At the r2SCAN + SOC level, Ba₂PaN₃ (C2/m) shows a spin splitting of the valence band of 0.00 meV, a coefficient α of the SOC-induced valence-band spin splitting of 0.00 eV Å, a magnitude of the conduction-band spin splitting of 0.00 meV and a spin-splitting parameter α of the conduction band of 0.00 eV Å.
At the r2SCAN meta-GGA level, ThMgGe₂ (I4/mmm) shows an ε_2 at 0.5 eV excluding the intraband (Drude) term of 79, an ε_2 at 0.75 eV excluding the intraband (Drude) term of 26, an ε_2 at 1 eV excluding the intraband (Drude) term of 28, an ε_2 at 1.25 eV excluding the intraband (Drude) term of 19, an ε_2 at 1.5 eV excluding the intraband (Drude) term of 22 and an ε_2 at 2 eV excluding the intraband (Drude) term of 22.
According to r2SCAN+rVV10, BiScIn₂S₆ (P2₁/m) has a stiffness coefficient c44 of 17.2 GPa, a stiffness coefficient c55 of 17.5 GPa, a stiffness coefficient c66 of 13.4 GPa, a stiffness coefficient c15 of -4.3 GPa, a stiffness coefficient c25 of 4.2 GPa and a stiffness coefficient c35 of 7.4 GPa.
At the r2SCAN+rVV10 level, ZrCl₃ (C2/m) shows an effective hole mass parallel to b of 1.7 mₑ, a valence-band hole effective mass at an angle of 12° to a of 3.9 mₑ and an effective mass of holes at 12° to the ab-plane normal of 20 mₑ.
According to r2SCAN shifted to the HSE06 gap, Li2PbUO6 (R3) has a n(0) of 2.20, a high-frequency dielectric constant of 4.84, a RI at 589 nm of 2.30, a long-wavelength birefringence of 0.009, an optical birefringence at 589 nm of 0.005 and an Abbe number (ν_d) of 15.
According to r2SCAN+rVV10, C8H8N2Br2 (C2/m) has a stiffness coefficient c11 of 24.7 GPa, a stiffness coefficient c12 of 9.8 GPa, a stiffness coefficient c13 of 9.9 GPa, a stiffness coefficient c22 of 14.7 GPa, a stiffness coefficient c23 of 2.9 GPa and a stiffness coefficient c33 of 31.7 GPa.
At the r2SCAN+U level, Ca₂TaWO₆ (P2₁/c) shows a net magnetic moment μ of 0.00 Bohr magnetons per atom.
According to r2SCAN+U, Magnéli phase V₉O₁₇ has a stiffness coefficient c45 of -2.0 GPa, a stiffness coefficient c46 of 13.5 GPa and a stiffness coefficient c56 of -21.2 GPa.
At the r2SCAN meta-GGA level, ScTa(PO₄)₂(SO₄) (Cc) shows a ⟨V_Bader⟩(Sc) of 8.2 Å^3, a ⟨V_Bader⟩(Ta) of 9.1 Å^3, a ⟨V_Bader⟩(P) of 2.8 Å^3, a ⟨V_Bader⟩(S) of 3.4 Å^3 and a ⟨V_Bader⟩(O) of 16.6 Å^3.
At the r2SCAN meta-GGA level, C15 LaOs2 (Fd-3m) shows an ε_2 at 0.5 eV excluding the intraband (Drude) term of 67, an ε_2 at 0.75 eV excluding the intraband (Drude) term of 57, an ε_2 at 1 eV excluding the intraband (Drude) term of 60, an ε_2 at 1.25 eV excluding the intraband (Drude) term of 62, an ε_2 at 1.5 eV excluding the intraband (Drude) term of 68 and an ε_2 at 2 eV excluding the intraband (Drude) term of 26.
At the HSE06 hybrid DFT level, CsKUCl₆ (P-31c) shows a size of the largest magnetic moment inside any uranium atomic sphere of 1.88 μ_B.
According to r2SCAN meta-GGA, Ga₃Al₄ (Immm) has an ε_2 at 3 eV excluding the intraband (Drude) term of 4.9 and an ε_2 at 5 eV excluding the intraband (Drude) term of 0.97.
According to r2SCAN meta-GGA, Sr2Ir3 (Cmce) has an optical absorption per unit volume of a small spherical particle in water between 400 and 700 nm of 12 μm²/μm³ and an optical absorption per unit volume of a small spherical particle in water between 700 and 1350 nm of 4.3 μm²/μm³.
According to r2SCAN meta-GGA, Y₃Cu₂Ag (P4/mmm) has an optical absorption per unit volume of a small spherical particle in water between 400 and 700 nm of 32 μm²/μm³ and an optical absorption per unit volume of a small spherical particle in water between 700 and 1350 nm of 6.6 μm²/μm³.
According to HSE06 hybrid DFT, CsZr2(AsO4)3 (R-3c) has a calculated E_g^dir of 6.62 eV and a calculated E_g (with SOC) of 6.61 eV.
At the r2SCAN+rVV10 level, CsLuZnS3 (Cmcm) shows an average Bader charge of Cs of 0.83 e, an average Bader charge of Lu of 1.99 e, an average Bader charge of Zn of 0.86 e and an average Bader charge of S of -1.23 e.
At the r2SCAN+rVV10 level, AgHgTeI (R3m) shows an electron band mass of 0.05 mₑ.
At the HSE06 hybrid DFT level, CaZnSi₂O₆ (C2/c) shows a calculated band gap of 6.04 eV.
According to r2SCAN+U shifted to the HSE06 gap, Ba₇Ca₂Mn₃Cr₂O₂₀ (C2/m) has a RI at 589 nm (vibration direction 4° from a) of 2.05, a refractive index n_b at 589 nm of 2.07 and a refractive index at 589 nm for light polarized nearly perpendicular to the ab plane of 2.16.
According to r2SCAN meta-GGA, BaCa₂Si₂ (P2₁/m) has an unscreened plasma frequency of 1.31 eV, a root-mean-square Fermi velocity of 2.59 ×10⁵ m/s, a resistivity–mean free path product (ρλ) of 98.8 ×10⁻¹⁶ Ω m², a smallest intraband plasma frequency of 0.53 eV, a plasma frequency along the direction where it is highest of 2.09 eV and a product of bulk resistivity and mean free path (ρ_0λ) along the optimal axis of 44.2 ×10⁻¹⁶ Ω m².
At the r2SCAN meta-GGA level, Pb₄Eu₃BiO₁₄ (R-3m) shows an electron eff. mass (ab plane) of 6.1 mₑ and a conduction-band effective mass along c of 4.5 mₑ.
At the r2SCAN meta-GGA level, La3Al4 (Immm) shows a La 5d partial density of states at the Fermi level per eV per La atom of 0.91, a La 4f partial density of states at the Fermi level per eV per La atom of 0.049 and an Al 3p partial density of states at the Fermi level per eV per Al atom of 0.27.
At the r2SCAN meta-GGA level, ZrTa₅ (Cmmm) shows an ε_2 at 0.5 eV excluding the intraband (Drude) term of 95, an ε_2 at 0.75 eV excluding the intraband (Drude) term of 29, an ε_2 at 1 eV excluding the intraband (Drude) term of 16, an ε_2 at 1.25 eV excluding the intraband (Drude) term of 12, an ε_2 at 1.5 eV excluding the intraband (Drude) term of 9.2 and an ε_2 at 2 eV excluding the intraband (Drude) term of 6.2.
According to r2SCAN meta-GGA, the 193Ir Mössbauer parameters of Ti₆IrIn (Pm-3) has a δ_IS (Ir, rel. to Ir metal) of 1.73 mm/s.
At the r2SCAN+rVV10 level, AgCuIn2Te4 (I-4) shows an Ag-site V_zz of -0.45 ×10²¹ V/m², a η of the EFG at Ag of 0.00, a Cu-site V_zz of 0.56 ×10²¹ V/m², a η of the EFG at Cu of 0.00, a magnitude of the Cu quadrupole coupling constant of 2.98 MHz and a highest ν_NQR(Cu) of 1.49 MHz.
According to r2SCAN meta-GGA, the 193Ir Mössbauer parameters of SrIr₄Ga₂Ge₄ (I-42m) has a δ_IS (Ir, rel. to Ir metal) of -0.18 mm/s.
At the r2SCAN meta-GGA level, Sc2Ga8Al (P4/mmm) shows a Sc-site V_zz of 0.79 ×10²¹ V/m², a η of the EFG at Sc of 0.00, a magnitude of the Sc quadrupole coupling constant of 4.22 MHz, a highest ν_NQR(Sc) of 0.904 MHz, an Al-site V_zz of 0.68 ×10²¹ V/m² and a η of the EFG at Al of 0.00.
According to r2SCAN meta-GGA, Au₂Sb (C2/m) has an average Bader charge of Au of -0.32 e and an average Bader charge of Sb of 0.63 e.
According to r2SCAN meta-GGA, Zr₂Pt₂Zn₁₅ (R-3m) has a Zr 4d partial density of states at the Fermi level per eV per Zr atom of 1.08, a Pt 5d partial density of states at the Fermi level per eV per Pt atom of 0.23 and a Zn 3d partial density of states at the Fermi level per eV per Zn atom of 0.008.
At the r2SCAN meta-GGA level, RhSbSe (Pmn21) shows a Se-site V_zz of -13.4 ×10²¹ V/m² and a η of the EFG at Se of 0.82.
According to r2SCAN meta-GGA, La₆Sn₂C (Fm-3m) has a log-log slope of magnetic moment versus volume of 4.95 and a B of 42.1 GPa.
At the r2SCAN+rVV10 level, Rb₂PuZrTe₄ (P2/m) shows a Rb 4p orbital occupancy per atom of 6.0, a barycentre of the filled part of the Rb 4p band referenced to the Fermi energy of -12.51 eV, a Pu 6d orbital occupancy per atom of 2.1, a Pu 5f orbital occupancy per atom of 5.5, a barycentre of the filled part of the Pu 5f band referenced to the Fermi energy of -0.95 eV and a Zr 4d orbital occupancy per atom of 2.8.